Computed values

* TaAs in I41md: r²SCAN ρ 12.25 g/cc, energy above the lowest-energy combination of other phases -54 meV/atom, cohesive energy per atom 6.05 eV/atom, DOS at the Fermi level 0.05 per eV per atom
* A15 Mo$_{3}$Os, (210) slab: r2SCAN+rVV10 E$_{vac}$ − E$_{F}$ 4.58 eV
* AlOSr$_{3}$ in P4/mmm, No. 123: r²SCAN computed electronic band gap 0.00 eV
* Cu16Mg8FeSn7Te32 in I-42m: r2SCAN+rVV10 net spin moment 0.06 μB per atom